Simulation summary

r²SCAN+rVV10 run on ThPtGe3 in I4mm finished: volume per atom = 19.6 Å³/atom